Calculated properties

The reaction [C2H3O2]* + Mo(MeCp)(CO)2(NO) → [C2H3O2]Mo(MeCp)(CO)(NO)* + CO (Mo(MeCp)(CO)2(NO) = dicarbonyl(methylcyclopentadienyl)(nitrosyl)molybdenum) at a full inhibitor layer of acetic acid (bound by AcOH + NH2* → C2H3O2* + NH3; 4.3 per nm²), less one molecule per cell, on NH$_{2}$/NH-terminated amorphous Si$_{3}$N$_{4}$ (4.3 NH$_{2}$/nm², 4.3 NH/nm²) (A = 1.16 nm², P = 10 Pa) was studied in transition-state theory on optB88-vdW//r2SCAN+rVV10 (remark: not checked against measurements; its edge-sharing tetrahedra may be unusually reactive; one patch of a glass that a learned potential made; the slab has a lower form; with estimated vibrations), where its Arrhenius activation energy of the reaction from the adsorbed state (250 °C) equals 1.55 eV, its log10 of the rate constant of the reaction from the adsorbed state in s⁻¹ (250 °C) equals -1.9, its log10 of the reverse rate constant in s⁻¹ (250 °C) equals 8.2, its Arrhenius activation energy of desorption of the gaseous product (250 °C) equals 0.28 eV, its log10 of the rate constant of desorption of the gaseous product in s⁻¹ (250 °C) equals 11.1 and its log10 of the reaction probability per collision (250 °C) equals -11.3.

Within transition-state theory on optB88-vdW//r2SCAN+rVV10, the reaction O-H* + Hf(MeCp)2Me(OMe) → O-Hf(MeCp)2(OMe)* + CH4 (Hf(MeCp)2Me(OMe) = methoxo(methyl)bis(methylcyclopentadienyl)hafnium) at a full inhibitor layer of acetic acid (bound by AcOH + OH* → C2H3O2* + H2O; 3.4 per nm²) on amorphous SiO2 with 4.1 OH per nm² (1.45 nm² cell, gas at 10 Pa) (remark: not checked against measurements; one patch of a glass that a learned potential made; the slab has a lower form; with estimated vibrations) is found to have a Arrhenius activation energy of the reaction from the adsorbed state (250 °C) of 1.64 eV, a log10 of the rate constant of the reaction from the adsorbed state in s⁻¹ (250 °C) of -4.4 and a log10 of the reaction probability per collision (250 °C) of -13.3.